DFT results

At the r²SCAN+rVV10 level, a 2-atom Rh cluster on Si(100)-(2×1):H with one H on each dimer atom (putative global minimum, including any reaction with the surface) (remark: this method missed its lab check; an atom lies within the surface; it reacts with the surface, and a lower structure may well be missing) shows a binding energy per atom relative to isolated adatoms (positive = bound) of 0.33 eV, an energy per atom relative to the bulk metal of 0.69 eV and a cohesive energy per atom of the adsorbed cluster, including its bonding to the surface, vs. free atoms (positive = bound) of 5.10 eV.

According to RPBE, a 3-atom Al cluster on Ir(111) (lowest form found, unreacted with the surface) (remark: the same calculation in r2SCAN+rVV10 missed its lab check) has a binding energy per atom relative to isolated adatoms (positive = bound) of 0.17 eV, a binding energy of one atom to the rest of the adsorbed cluster, relative to an isolated adatom (positive if bound) of 0.43 eV, an energy per atom relative to the bulk metal of -0.96 eV and a cohesive energy per atom of the adsorbed cluster, including its bonding to the surface, vs. free atoms (positive = bound) of 4.11 eV.

According to DFT (PBEsol), Ir_5 cluster on α-cristobalite SiO2(101) with 4.9 single silanols per nm² (putative global minimum, unreacted with the surface) (remark: the same calculation in r2SCAN+rVV10 missed its lab check; may include a change of the surface itself; rests on an intact structure that is metastable against reacting with the surface; the flat form isn't level) has a binding energy per atom relative to isolated adatoms (positive = bound) of 2.60 eV, a binding energy of one atom to the rest of the adsorbed cluster, relative to an isolated adatom (positive if bound) of 2.93 eV, an energy per atom relative to the bulk metal of 3.66 eV, a cohesive energy per atom of the adsorbed cluster, including its bonding to the surface, vs. free atoms (positive = bound) of 4.71 eV and a fragmentation energy into adsorbed clusters of 3 and 2 atoms of 4.51 eV.

According to DFT (PBEsol), an adsorbed aluminum cluster of 2 atoms on clean GaN(10-10) (putative global minimum, unreacted with the surface) (remark: the same calculation in r2SCAN+rVV10 missed its lab check) has a binding energy per atom relative to isolated adatoms (positive = bound) of 0.40 eV, a binding energy of one atom to the rest of the adsorbed cluster, relative to an isolated adatom (positive if bound) of 0.81 eV, an energy per atom relative to the bulk metal of 0.45 eV and a cohesive energy per atom of the adsorbed cluster, including its bonding to the surface, vs. free atoms (positive = bound) of 3.36 eV.

According to r²SCAN+rVV10, a 2-atom Cu cluster on Ru(0001), with a full layer of H in fcc hollows (putative global minimum, unreacted with the surface) (remark: this method missed its lab check; rests on an intact structure that is metastable against reacting with the surface) has a binding energy per atom relative to isolated adatoms (positive = bound) of 0.18 eV, a binding energy of one atom to the rest of the adsorbed cluster, relative to an isolated adatom (positive if bound) of 0.36 eV, an energy per atom relative to the bulk metal of 1.14 eV and a cohesive energy per atom of the adsorbed cluster, including its bonding to the surface, vs. free atoms (positive = bound) of 2.99 eV.

At the RPBE level, Al2/Ta(110) (putative global minimum, unreacted with the surface) (remark: the same calculation in r2SCAN+rVV10 missed its lab check) shows a binding energy per atom relative to isolated adatoms (positive = bound) of 0.16 eV, a binding energy of one atom to the rest of the adsorbed cluster, relative to an isolated adatom (positive if bound) of 0.32 eV, an energy per atom relative to the bulk metal of -0.30 eV and a cohesive energy per atom of the adsorbed cluster, including its bonding to the surface, vs. free atoms (positive = bound) of 3.46 eV.

According to r²SCAN+rVV10, an adsorbed niobium cluster of 3 atoms on clean TiN(100) (putative global minimum, unreacted with the surface) (remark: this method missed its lab check) has a binding energy per atom relative to isolated adatoms (positive = bound) of 1.47 eV, a binding energy of one atom to the rest of the adsorbed cluster, relative to an isolated adatom (positive if bound) of 1.88 eV, an energy per atom relative to the bulk metal of 2.05 eV and a cohesive energy per atom of the adsorbed cluster, including its bonding to the surface, vs. free atoms (positive = bound) of 4.71 eV.

According to HSE06+D3(BJ)//r²SCAN+rVV10, a 4-atom Ru cluster on monolayer 1T-PtSe2 (lowest form found, unreacted with the surface) (remark: the same calculation in r2SCAN+rVV10 missed its lab check; rests on an intact structure that is metastable against reacting with the surface) has a binding energy per atom relative to isolated adatoms (positive = bound) of 0.55 eV, a cohesive energy per atom of the adsorbed cluster, including its bonding to the surface, vs. free atoms (positive = bound) of 3.27 eV and a fragmentation energy into adsorbed clusters of 2 and 2 atoms of 1.76 eV.

At the RPBE level, a 4-atom Ta cluster on Cu(111) (lowest form found, unreacted with the surface) (remark: the same calculation in r2SCAN+rVV10 missed its lab check) shows a binding energy per atom relative to isolated adatoms (positive = bound) of 2.12 eV, an energy per atom relative to the bulk metal of 2.02 eV, a cohesive energy per atom of the adsorbed cluster, including its bonding to the surface, vs. free atoms (positive = bound) of 5.45 eV and a fragmentation energy into adsorbed clusters of 2 and 2 atoms of 3.63 eV.

According to DFT (PBEsol), a 6-atom Ru cluster on the bare α-MoO3(010) surface (putative global minimum, unreacted with the surface) (remark: the same calculation in r2SCAN+rVV10 missed its lab check) has a binding energy per atom relative to isolated adatoms (positive = bound) of 0.89 eV, an energy per atom relative to the bulk metal of 2.10 eV, a cohesive energy per atom of the adsorbed cluster, including its bonding to the surface, vs. free atoms (positive = bound) of 5.66 eV, a fragmentation energy into adsorbed clusters of 4 and 2 atoms of 0.07 eV and a fragmentation energy into adsorbed clusters of 3 and 3 atoms of 0.49 eV.

At the r²SCAN+rVV10 level, Sb_5/graphene (putative global minimum, unreacted with the surface) (remark: this method missed its lab check) shows a binding energy per atom relative to isolated adatoms (positive = bound) of 2.06 eV, a binding energy of one atom to the rest of the adsorbed cluster, relative to an isolated adatom (positive if bound) of 1.44 eV, a cohesive energy per atom of the adsorbed cluster, including its bonding to the surface, vs. free atoms (positive = bound) of 2.23 eV and a fragmentation energy into adsorbed clusters of 3 and 2 atoms of 2.33 eV.

At the r²SCAN+rVV10 level, Rh_3 on ML 1T-HfS2 (putative global minimum, including any reaction with the surface) (remark: this method missed its lab check; it reacts with the surface, and a lower structure may well be missing) shows a binding energy per atom relative to isolated adatoms (positive = bound) of 0.64 eV, an energy per atom relative to the bulk metal of 0.95 eV and a cohesive energy per atom of the adsorbed cluster, including its bonding to the surface, vs. free atoms (positive = bound) of 4.84 eV.

At the r²SCAN+rVV10 level, an adsorbed gold cluster of 5 atoms on clean MgO(100) (putative global minimum, unreacted with the surface) (remark: this method missed its lab check; the program warned about an electronic state) shows a binding energy per atom relative to isolated adatoms (positive = bound) of 1.06 eV, a binding energy of one atom to the rest of the adsorbed cluster, relative to an isolated adatom (positive if bound) of 0.94 eV, an energy per atom relative to the bulk metal of 1.41 eV, a cohesive energy per atom of the adsorbed cluster, including its bonding to the surface, vs. free atoms (positive = bound) of 2.41 eV and a fragmentation energy into adsorbed clusters of 3 and 2 atoms of 1.12 eV.

According to r²SCAN+rVV10, a 5-atom Cu cluster on θ-TaN(0001) with a full layer of NH in the sites of the next N (putative global minimum, unreacted with the surface) (remark: this method missed its lab check; a lower flat form between the capping groups may have been missed; the program warned about an electronic state; the slab's magnetism may be an artefact; a cluster changed between flat and heaped in this method; an idealized termination) has a binding energy per atom relative to isolated adatoms (positive = bound) of 0.50 eV, a binding energy of one atom to the rest of the adsorbed cluster, relative to an isolated adatom (positive if bound) of 0.68 eV, an energy per atom relative to the bulk metal of 1.65 eV, a cohesive energy per atom of the adsorbed cluster, including its bonding to the surface, vs. free atoms (positive = bound) of 2.49 eV and a fragmentation energy into adsorbed clusters of 3 and 2 atoms of 1.25 eV.

At the r²SCAN+rVV10 level, a 4-atom Rh cluster on hydroxylated α-Al2O3(0001), with 15.3 bridging OH per nm² (putative global minimum, unreacted with the surface) (remark: this method missed its lab check) shows a binding energy per atom relative to isolated adatoms (positive = bound) of 1.79 eV, a binding energy of one atom to the rest of the adsorbed cluster, relative to an isolated adatom (positive if bound) of 2.83 eV, an energy per atom relative to the bulk metal of 2.89 eV, a cohesive energy per atom of the adsorbed cluster, including its bonding to the surface, vs. free atoms (positive = bound) of 2.90 eV and a fragmentation energy into adsorbed clusters of 2 and 2 atoms of 3.54 eV.

According to DFT (PBEsol), a 6-atom Al cluster on Mo(110) (lowest form found, unreacted with the surface) (remark: the same calculation in r2SCAN+rVV10 missed its lab check) has a binding energy per atom relative to isolated adatoms (positive = bound) of 0.33 eV, a binding energy of one atom to the rest of the adsorbed cluster, relative to an isolated adatom (positive if bound) of 0.41 eV, an energy per atom relative to the bulk metal of -0.74 eV, a cohesive energy per atom of the adsorbed cluster, including its bonding to the surface, vs. free atoms (positive = bound) of 4.55 eV, a fragmentation energy into adsorbed clusters of 4 and 2 atoms of 0.41 eV and a fragmentation energy into adsorbed clusters of 3 and 3 atoms of 0.56 eV.

At the r²SCAN+rVV10 level, Rh3 cluster on freestanding monolayer MoS2 with one in 16 top S atoms missing (putative global minimum, unreacted with the surface) (remark: this method missed its lab check; each separated part has a vacancy of its own) shows a binding energy per atom relative to isolated adatoms (positive = bound) of -0.46 eV and a binding energy of one atom to the rest of the adsorbed cluster, relative to an isolated adatom (positive if bound) of -0.15 eV.

At the HSE06+D3(BJ)//r²SCAN+rVV10 level, an adsorbed ruthenium cluster of 4 atoms on clean monoclinic ZrO2(-111) (putative global minimum, unreacted with the surface) (remark: the same calculation in r2SCAN+rVV10 missed its lab check; rests on an intact structure that is metastable against reacting with the surface; the program warned about an electronic state) shows a binding energy per atom relative to isolated adatoms (positive = bound) of 1.23 eV.

According to rev-vdW-DF2, a 5-atom Mo cluster on hydroxylated monoclinic HfO2(-111), with 2.3 terminal OH and 2.3 bridging OH per nm² (putative global minimum, unreacted with the surface) (remark: the same calculation in r2SCAN+rVV10 missed its lab check; rests on an intact structure that is metastable against reacting with the surface) has a binding energy per atom relative to isolated adatoms (positive = bound) of 2.40 eV, a binding energy of one atom to the rest of the adsorbed cluster, relative to an isolated adatom (positive if bound) of 2.89 eV, an energy per atom relative to the bulk metal of 2.55 eV, a cohesive energy per atom of the adsorbed cluster, including its bonding to the surface, vs. free atoms (positive = bound) of 4.21 eV and a fragmentation energy into adsorbed clusters of 3 and 2 atoms of 3.12 eV.

At the RPBE level, Sn6/W(110) (putative global minimum, unreacted with the surface) (remark: the same calculation in r2SCAN+rVV10 missed its lab check; a larger cell may hold a lower, longer shape) shows a binding energy per atom relative to isolated adatoms (positive = bound) of 0.09 eV, a binding energy of one atom to the rest of the adsorbed cluster, relative to an isolated adatom (positive if bound) of 0.02 eV, a cohesive energy per atom of the adsorbed cluster, including its bonding to the surface, vs. free atoms (positive = bound) of 3.98 eV, a fragmentation energy into adsorbed clusters of 4 and 2 atoms of -0.18 eV and a fragmentation energy into adsorbed clusters of 3 and 3 atoms of -0.16 eV.

According to RPBE, an adsorbed copper cluster of 6 atoms on clean RuAl(110) (putative global minimum, unreacted with the surface) (remark: the same calculation in r2SCAN+rVV10 missed its lab check) has a binding energy per atom relative to isolated adatoms (positive = bound) of 0.27 eV, a binding energy of one atom to the rest of the adsorbed cluster, relative to an isolated adatom (positive if bound) of 0.42 eV, an energy per atom relative to the bulk metal of 0.09 eV, a cohesive energy per atom of the adsorbed cluster, including its bonding to the surface, vs. free atoms (positive = bound) of 2.95 eV, a fragmentation energy into adsorbed clusters of 4 and 2 atoms of 0.58 eV and a fragmentation energy into adsorbed clusters of 3 and 3 atoms of 0.76 eV.

At the DFT (PBEsol) level, a 4-atom Ag cluster on bare AlN(10-10) (lowest form found, unreacted with the surface) (remark: the same calculation in r2SCAN+rVV10 missed its lab check) shows a binding energy per atom relative to isolated adatoms (positive = bound) of 0.78 eV, a binding energy of one atom to the rest of the adsorbed cluster, relative to an isolated adatom (positive if bound) of 1.14 eV, an energy per atom relative to the bulk metal of 0.73 eV, a cohesive energy per atom of the adsorbed cluster, including its bonding to the surface, vs. free atoms (positive = bound) of 2.36 eV and a fragmentation energy into adsorbed clusters of 2 and 2 atoms of 0.37 eV.

According to r²SCAN+rVV10, a 2-atom Mn cluster on a single sheet of h-BN (putative global minimum, unreacted with the surface) (remark: this method missed its lab check) has a binding energy per atom relative to isolated adatoms (positive = bound) of 0.36 eV, a binding energy of one atom to the rest of the adsorbed cluster, relative to an isolated adatom (positive if bound) of 0.72 eV and a cohesive energy per atom of the adsorbed cluster, including its bonding to the surface, vs. free atoms (positive = bound) of 0.53 eV.

According to r²SCAN+rVV10, a supported Cu_5 cluster on NH2- and NH-covered β-Si3N4(10-10) (4.5 and 4.5 per nm², respectively) (putative global minimum, unreacted with the surface) (remark: this method missed its lab check; may include a change of the surface itself) has a binding energy per atom relative to isolated adatoms (positive = bound) of 1.30 eV.